DFT results

| crystal | space group | system | method | result |
|---|---|---|---|---|
| hexagonal lanthanum platinum palladium phosphide La₂PtPdP₂ | P6̄m2 | -1% isotropic strain within the (0001) plane | HSE06 | lowest Γ-point phonon frequency excluding acoustic modes (imaginary reported as negative) 64.63 cm-1 |
| monoclinic strontium zinc arsenide SrZnAs | C2/m | - | DD-PBE0 | theoretical E_gap 0.70 eV |